With rev-vdW-DF2, we obtain for CaPb2I6 (R-3m) an enthalpy of formation of -1.0 eV atom⁻¹.
With RPBE, we obtain for the (0001) surface of Ni2In2Ga (P-3m1) a RPBE-calculated hydrogen adsorption energy ΔE_H* of 0.05 eV, an E_ads of CO (RPBE) of -0.62 eV and a relative adsorption energy E_ad(H) − E_ad(CO) at the RPBE level of 0.67 eV.
With r²SCAN, we obtain for a (011)-oriented B2NiW2 surface (Immm, #71) (NSP calculation) a work function of 4.7 eV.
Calculations on the hydrogen interstitial (H_i) in Al4HfZr (P6_3mc, #186) with r²SCAN yield an E_b of one added H atom of -0.41 eV, a lattice volume expansion due to a single hydrogen interstitial of 2.5 Å³ and a ΔM_tot of the cell on adding one H atom of 0.00 μ_B.
Calculations on LaZrN2 (R-3m) with r²SCAN yield a net magnetic moment μ of 0.0 μ_B/atom.
Calculations on CH3B(SCH3)2 (T = 350 °C) with B3LYP-D3(BJ) saddle energies with OrbMol vibrations in transition-state theory and a hole-coating simulation yield a log10 of the exposure required for full coverage of the hole, in Pa·s of 6.65.
With our DFT code (PBE), we obtain for the Ru3Sn/Ru(0001) system at a strain of +2% and a temperature of 200 °C an ε_d of -1.48 eV, a minimum energy change for swapping with a second-layer atom of 2.21 eV, an adsorption energy per adsorbed CO of -1.86 eV and a surface coverage of adsorbed CO of 0.50 ML.
With GGA-PBE, we obtain for the (001) surface of K2Pt2Sn (Immm) an E_surf of 0.2 J m⁻².
With r²SCAN, we obtain for Ti6Sn2C5 (P-3m1) a mass per unit volume of 5.86 g/cm³, a decomposition energy (negative if stable) of 41 meV atom⁻¹, a cohesive energy of the solid of 6.42 eV atom⁻¹ and a DOS(E_F) of 0.17 per eV per atom.
Calculations on the neutral cadmium vacancy (VCd) in Al2BeCdSe5 (P1, #1) (cadmium chemical potential at its upper limit) with r²SCAN+rVV10 yield a defect formation energy of 3.4 eV.
With r²SCAN+rVV10, we obtain for a (211)-oriented NaO4Pt3 surface (Pm-3n, #223) a work function of 5.1 eV.
With r²SCAN+rVV10, we obtain for ScAlF6 (R-3) a net magnetic moment μ of 0.0 μ_B/atom.
Calculations on BLiMgN2 (P4/nmm, #129) with HSE06+D3 yield a theoretical band gap E_g of 2.9 eV.
With VASP (PBE+U), we obtain for Hg–O in GaN a nonradiative hole capture barrier of 0.0257 eV and a log₁₀ of the hole capture rate constant of -6.71 cm³/s.
Calculations on NiSi2 on Si, type A, Pt first, 1/3 P in plane 0, doped to 3 × 10²⁰ cm⁻³ with our DFT code (LDA) yield an electron SBH of 0.209 eV, an interfacial separation energy of 2.47 J m⁻², a depth of E_F in the slab's own bands of 0.00 eV and a log10 of the p-type specific contact resistance of -8.88 Ω cm².
Calculations on GaLiO4Sn (P4_122, #91) with r²SCAN+rVV10 yield an electron effective mass of 0.35 m0.
Calculations on the (001) surface of CuI (P4/nmm) with r²SCAN+D4 yield an ionisation energy of 4.8 eV. Experimentally, CuI (F-43m) has an ionisation energy of 6 eV (photoemission threshold).
Calculations on complex of lanthanum and an adjacent fourfold-coordinated vacancy in HfO2 with Δμ(O) set to −3 eV with our DFT code (r²SCAN, Freysoldt) yield a first-electron trap depth of 1.83 eV and a relaxation energy E_rel of the first electron of 0.998 eV.
With r²SCAN+rVV10, we obtain for O8PbSi2Zr (Pmma, #51) an enthalpy of formation of -2.7 eV atom⁻¹.
With r²SCAN, we obtain for N3Sr3Th (Pm-3m, #221) a largest atomic magnetic moment of 0.04 μ_B, a μ_0M of 0.07 T, an abs(P(E_F)) of 1 % and a ferromagnetic stabilization energy relative to the lowest competing magnetic order of 12 meV per magnetic atom.
With r²SCAN, we obtain for Ba5CuNiPd3 (Cmc2_1, #36) a net magnetic moment μ of 0.0 μ_B/atom.
With r²SCAN, we obtain for SnSi4O(AsO4)6 (R3) a mass per unit volume of 3.57 g/cm³, a decomposition energy (negative if stable) of 43 meV atom⁻¹ and a cohesive energy of the solid of 4.90 eV atom⁻¹.
With r²SCAN+rVV10, we obtain for orthorhombic tantalum(V) nitride a net magnetic moment μ of 0.0 μ_B/atom.
With r²SCAN, we obtain for a (011)-oriented scandium oxyfluoride surface (Fddd, #70) an E_surf of 0.8 J m⁻².